DFT results

Cu₂InGaS₄ (space group I4̄2m), at 3 GPa; HSE06; electron effective mass 0.18 m_e
ordered Mo₀.₂₅W₀.₇₅Te₂ (space group Imm2), +2% biaxial strain in the (010) plane, other dimensions held; r2SCAN+rVV10; electron effective mass 0.55 m_e
Ba2AlSiP (space group P21/m); rSCAN; electron effective mass 0.41 m_e
Cl (space group Cmce), +0.75% uniaxial strain along [100]; r2SCAN+D3(BJ); electron effective mass 2.64 m_e
La2SnI2 (space group R-3m); r2SCAN+D3(BJ); electron effective mass 0.40 m_e
K₂Se₅ (space group C2/m), at 1 GPa; LDA; electron effective mass 0.37 m_e
GeH₃F (space group P2₁/c); HSE06+D3; electron effective mass 0.59 m_e
Pb₃Zn₄Te₇ (space group Cm); BEEF-vdW; electron effective mass 0.73 m_e
CdSiN2 (space group I-42d), -2.4% biaxial strain in the (001) plane; HLE17; electron effective mass 0.32 m_e
PbZnSSe (space group P6₃mc); r2SCAN; electron effective mass 0.42 m_e
In3GaTe4, sheet, -0.75% uniaxial strain along a shortest lattice vector; r2SCAN; electron effective mass 0.20 m_e
tetragonal perovskite SrHfO₃, at 3 GPa; PBEsol; electron effective mass 0.63 m_e